* hydroxylated α-cristobalite SiO2(101) with 4.9 single silanols per nm², reaction O-SiH2(NHtBu)* + NH3 → O-SiH2(NH2)* + tBuNH2 (co-reactant's ligand exchange; following O-H* + SiH2(NHtBu)2 → O-SiH2(NHtBu)* + tBuNH2; the grafted Si is bonded to one O of the surface), 1.63 nm² cell: ωB97M-V//r²SCAN+rVV10 (remark: not checked against measurements) adsorption energy before reaction (negative if bound) -0.61 eV, reaction energy (from the separated reactants to the separated products) 0.43 eV, reaction energy (from the separated reactants to the separated products, at the best site found) 0.16 eV
* hydrogen-terminated silicon (110) with one Si-H bond per top-layer atom, etch step (*Si)(*SiH)2SiF + H2O(g) → (*SiH)2SiF(OH) + *SiH (H2O breaking the Si-Si back bond), 1.25 nm² cell: HSE06-D3(BJ)//r²SCAN+rVV10 with a CCSD(T) cluster correction (remark: not checked against measurements) adsorption energy before reaction (negative if bound) -0.20 eV, reaction energy (from the separated reactants to the product) -0.53 eV